{"formula": "GaP", "case": "pressure: 2 GPa", "xc": "DFT-PBEsol", "calculated direct band gap [eV]": 1.972, "experimental value": "GaP (F-43m) at ambient pressure: smallest direct gap 2.9 eV (300 K)"}
{"formula": "CaAlSiH", "sg": "P3m1", "case": "on the lattice of SrAlSiH", "xc": "PBE+D3", "calculated direct band gap [eV]": 1.214}